According to HSE06 hybrid DFT, Ga on Si's site next to interstitial Cu in α-quartz SiO2 (space group P3221) (charge +1, spin 1/2, about C1 symmetry, nucleus: Cu with 4 O at 1.85 to 2.37 Å, part of the defect and with the most spin) (remark: transition-metal guests' couplings missed their lab check; much of the isotropic part may be the PAW potential's error; the orbital term is left out, and may be large) has a ⁶³Cu principal hyperfine coupling constant (smallest in magnitude) of -17.8 MHz, an intermediate-magnitude principal value of the ⁶³Cu hyperfine tensor of 392 MHz, a largest-magnitude principal value of the ⁶³Cu hyperfine tensor of -621 MHz and an A_iso^core(⁶³Cu) of -231 MHz.
At the HSE06 hybrid DFT level, Fe_La in hexagonal lanthanum sesquioxide (charge +3, spin 2, about C1 symmetry, nucleus: O with 5 La at 2.61 to 2.81 Å and 4 O at 2.87 to 2.95 Å, 3.43 Å from the atom with the most spin) (remark: this charge is never the stable one; a lower, rearranged state exists) shows a smallest-magnitude principal value of the ¹⁷O hyperfine tensor of 21.8 MHz, a ¹⁷O principal hyperfine coupling constant (middle by magnitude) of 22.1 MHz, a largest-magnitude principal value of the ¹⁷O hyperfine tensor of -74.9 MHz and a core-polarization contribution to the ¹⁷O isotropic hyperfine coupling constant of 27.7 MHz.
According to r2SCAN+rVV10, Fe_i in rhombohedral diantimony tritelluride has a r_min(Fe–Te), charge state q = +2 of 2.74 Å, a r_min(Fe–Te), charge state q = +1 of 2.76 Å and a r_min(Fe–Te), charge state q = 0 of 2.43 Å.
At the r2SCAN molecular dynamics level, one impact of a neutral 25 eV Ar atom on GaN(0001), with three Cl for every four top Ga atoms (incident along the normal, on a line that passes 1.42 Å from Cl 1.8 Å above the top and 0.16 Å from Ga 0.1 Å below the top, slab at 0 K, depths below the host's highest atom, negative above it) (remark: one trajectory, not a mean) shows a ΔE_pot(t = 1.2 fs) of -0.02 eV, a ΔE_pot(t = 7.1 fs) of 0.07 eV, a ΔE_pot(t = 13 fs) of 0.83 eV, a ΔE_pot(t = 19.2 fs) of 3.86 eV, a ΔE_pot(t = 26.1 fs) of 7.24 eV and a ΔE_pot(t = 34 fs) of 6.02 eV.